Calculated properties

When Zr<sub>2</sub>TiN<sub>3</sub> (space group P-3m1) is calculated with DFT-PBEsol, the ΔE<sub>f</sub> is -1.89 eV atom⁻¹. When GaB<sub>3</sub>P<sub>4</sub> (space group P-43m) is calculated with r2SCAN+D3(BJ), the ΔE<sub>f</sub> is -0.26 eV atom⁻¹. When AgIrMoW (space group Pmm2) is calculated with PET-OMat-S (machine-learned potential), the ΔE<sub>f</sub> is 0.20 eV atom⁻¹. When In2GaP2As (space group I-4m2) is calculated with vdW-DF-C09, the ΔE<sub>f</sub> is -0.21 eV atom⁻¹. When SnCd<sub>2</sub>SSe<sub>2</sub> (space group I4mm) is calculated with PET-OMat-S (machine-learned potential), the ΔE<sub>f</sub> is -0.45 eV atom⁻¹. When cubic Laves phase W<sub>2</sub>Zr is calculated with DFT (r2SCAN), the ΔE<sub>f</sub> is -0.14 eV atom⁻¹. When WNbCN (space group P3m1) is calculated with DFT (r2SCAN), the ΔE<sub>f</sub> is -0.46 eV atom⁻¹. We ran PET-MAD-S 1.6 (machine-learned potential) on Sr2NBr (space group R-3m) and found that its ΔE<sub>f</sub> is -1.59 eV atom⁻¹. When CuPt-type GaInP<sub>2</sub> is calculated with PET-OMAD-S (machine-learned potential), the ΔE<sub>f</sub> is -0.27 eV atom⁻¹. We ran DFT (LDA) on YTlTe<sub>2</sub> (space group R-3m) and found that its ΔE<sub>f</sub> is -1.03 eV atom⁻¹. When In<sub>3</sub>PSb<sub>2</sub> (space group Imm2) is calculated with DFT-PBE, the ΔE<sub>f</sub> is -0.14 eV atom⁻¹. We ran DFT-PBE on L12 Ag<sub>3</sub>Au (space group Pm-3m) and found that its ΔE<sub>f</sub> is -0.04 eV atom⁻¹. We ran DFT-PBE on Al<sub>2</sub>Ru (space group Fddd) and found that its ΔE<sub>f</sub> is -0.69 eV atom⁻¹. When LaPdPb2 (space group P4/mmm) is calculated with optB88-vdW, the ΔE<sub>f</sub> is -0.39 eV atom⁻¹. When SrAgTeF (space group P4/nmm) is calculated with DFT-PBEsol, the ΔE<sub>f</sub> is -1.95 eV atom⁻¹. When SnPbSSe (space group R3m) is calculated with PET-OMAD-S (machine-learned potential), the ΔE<sub>f</sub> is -0.49 eV atom⁻¹. When CuAgIrRh (space group P3m1) is calculated with PET-MAD-S 1.6 (machine-learned potential), the ΔE<sub>f</sub> is 0.14 eV atom⁻¹. When Au<sub>3</sub>CsSe<sub>2</sub> (space group P-3m1) is calculated with DFT (r2SCAN), the ΔE<sub>f</sub> is -0.54 eV atom⁻¹. Measurements on CaHg (Pm-3m) find a formation enthalpy of -114 kJ/mol, or -0.589 eV/atom (298 K, Knudsen effusion mass spectrometry). When CsCl-type CaHg (space group Pm-3m) is calculated with rSCAN (remark: doubtful: it includes the strain energy of another functional's geometry), the ΔE<sub>f</sub> is -0.58 eV atom⁻¹. We ran DFT-PBEsol on ZrWSi (space group P3m1) and found that its ΔE<sub>f</sub> is 0.02 eV atom⁻¹. We ran DFT (LDA) on MgZnO2 (space group P3m1) and found that its ΔE<sub>f</sub> is -2.32 eV atom⁻¹. When NbHf<sub>2</sub>C<sub>2</sub>N (space group I4mm) is calculated with PET-OMAD-S (machine-learned potential), the ΔE<sub>f</sub> is -1.23 eV atom⁻¹. We ran DFT (LDA) on AlIn<sub>2</sub>N<sub>3</sub> (space group P-3m1) (remark: doubtful: it includes the strain energy of another functional's geometry) and found that its ΔE<sub>f</sub> is -0.61 eV atom⁻¹. We ran DFT-PBEsol on Nowotny–Juza CdLiN and found that its ΔE<sub>f</sub> is -0.03 eV atom⁻¹.